SevenNet-l3i5 (machine-learned potential) run on Zr6PtSb2 (P-62m), (11-20) in-plane biaxial strain of +3.6%, no out-of-plane cell relaxation (remark: without LO-TO splitting) finished: highest-frequency Γ mode without LO–TO splitting = 185 cm-1
MACE-MPA-0 (machine-learned potential) run on Nb2W (I4/mmm) finished: minimum optical phonon frequency ω_min at the Γ point (imaginary modes negative) = 153.0 cm-1
PET-OMat-S (machine-learned potential) run on cadmium diarsenide (I4_122), under biaxial strain of -3% in the (110) plane finished: energy relative to the unstrained structure = 12.33 meV atom⁻¹, average in-plane stress (σxx + σyy)/2 (tensile > 0) = -2.552 GPa
PET-MAD-S 1.6 (machine-learned potential) run on L12 Au3Cu, under biaxial strain of -1% in the (110) plane finished: minimum optical phonon frequency ω_min at the Γ point (imaginary modes negative) = 81.48 cm-1
r2SCAN run on MoRu (P4/nmm) finished: atomic volume = 15.0 Å^3/atom
PBEsol run on Ba3In2O6 (I4/mmm), under biaxial strain of -2% in the (110) plane finished: low-frequency dielectric constant = 26.9
PBEsol run on Mg2Pb3S5 (R-3m), +2% [1-100] uniaxial strain, lateral dimensions fixed finished: calculated lowest direct band-gap energy E_dir = 0.725 eV
r2SCAN run on WMo2S5Se (P3m1) (remark: doubtful: it includes the strain energy of another functional's geometry) finished: formation energy = -0.93 eV/atom
SevenNet-l3i5 (machine-learned potential) run on TiW2C2 (Immm) finished: formation energy = -0.35 eV/atom
WC run on CuSnBi (P6_3mc), under 2 GPa finished: atomic volume = 23.2 Å^3/atom
r2SCAN run on ScPb2TaO6 (Amm2) (remark: doubtful) finished: conduction-band effective mass = 0.83 mₑ
LDA run on ordered Mg0.375Zn0.625S0.625Se0.375 (P3m1) finished: formation energy = -1.03 eV/atom
r2SCAN+D4 run on Cd2SiTe4 (I-42m) finished: atomic volume = 34.2 Å^3/atom
PBEsol run on Al2BiAsTe4 (P2/m) finished: formation energy = -0.07 eV/atom
PET-MAD-S 1.6 (machine-learned potential) run on Cs4AuCuAs2 (C2/m), -0.75% uniaxial strain along [100] finished: energy relative to the unstrained structure = 0.148 meV atom⁻¹, uniaxial tensile stress (negative in compression) = -0.176 GPa
PBEsol run on Ca4PBiCl2 (P2/m) finished: incompressibility = 32 GPa